Simulation summary

[hybrid DFT (HSE06)] ferroelectric orthorhombic hafnia, point defect In_Hf, charge +1, spin 1, about C1 symmetry, nucleus: O with 2 Hf at 2.03 to 2.14 Å, 1 O at 2.34 Å and 1 In at 2.44 Å, 2.97 Å from the atom with the most spin (remark: a lower, rearranged state exists; the electron may be partly the host's own): isotropic ¹⁷O hyperfine constant A_iso = -21.2 MHz, anisotropic ¹⁷O hyperfine coupling constant b (A∥ = a + 2b) = -41.7 MHz, electric quadrupole interaction constant eQV_zz/h of O-17 = -9.33 MHz, quadrupole asymmetry parameter = 0.30, atomic spin population (Voronoi partitioning) = 0.526 electrons, s-orbital spin population in the atom's PAW sphere = 0.009 electrons
[r2SCAN on HSE06 geometries] sapphire (aluminum oxide), Cl_O-Zr_Al, charge +1, spin 1/2, about C1 symmetry, nucleus: O with 3 Al at 1.83 to 1.95 Å and 1 Zr at 2.09 Å, 2.09 Å from the atom with the most spin (remark: in a test radical the isotropic part was over 25% off the all-electron value): isotropic ¹⁷O hyperfine constant A_iso = -9.50 MHz, anisotropic ¹⁷O hyperfine coupling constant b (A∥ = a + 2b) = -5.69 MHz